compound & case & functional & shortest bond from adsorbate F to surface Ni [Å] \\
\hline
atomic F adsorbed on bare Ni(111) & coverage 1.20 per nm² & rev-vdW-DF2 & 2.04 \\